Calculated properties

Calculations on a Ga dangling bond (backed by three N) with Si in place of the Ga (charge +2; 1.4 Å into the GaN from the interface at the Ga face (0001) of GaN; nearest its centre are Si at 0.0 Å, N at 1.7 Å and N at 1.7 Å) in a stack of Al2SiO5/GaN(0001) with PBEsol on HSE06 geometries (remark: atoms' shifts narrowly missed their lab check; one small model of the interface) yield an initial-state N 1s BE shift due to the defect for the atom with the 3rd highest of 3 distinct values 1.7 Å from its center of 1.45 eV, a defect-induced N 1s XPS binding energy shift in the initial-state approximation for an atom located 1.7 Å from the center of the defect, ranked 2nd of the 3 types there in descending order of value of 1.59 eV, an initial-state ΔBE(N 1s) due to the defect (single atom, highest ΔBE of 3 site types 1.7 Å from defect center) of 1.74 eV, an initial-state N 1s binding energy shift due to the defect, for a single atom 2.6 Å from the defect centre of 1.19 eV, an initial-state Ga 2p BE shift due to the defect for the atom with the 3rd highest of 3 distinct values 2.9 Å from its center of 1.13 eV and a defect-induced Ga 2p XPS binding energy shift in the initial-state approximation for an atom located 2.9 Å from the center of the defect, ranked 2nd of the 3 types there in descending order of value of 1.19 eV.
Calculations on an N dangling bond (backed by two Ga and one Al) (charge +1; 0.6 Å into the Al0.25Ga0.75N from the interface at the N face (000-1) of Al0.25Ga0.75N; nearest its centre are N at 0.0 Å, Si at 1.8 Å and Al at 1.9 Å) in a stack of slab of Al0.25Ga0.75N with Si3N4-covered polar faces with PBEsol on HSE06 geometries (remark: atoms' shifts narrowly missed their lab check; one small model of the interface; the defect has rebonded away from its first site) yield an initial-state ΔBE(N 1s) due to the defect (single atom, highest ΔBE of 3 site types 3.2 Å from defect center) of 0.49 eV and a mean initial-state N 1s core-level shift (CLS) in binding energy due to the defect for 2 atoms at 3.3 Å from its centre of 0.35 eV.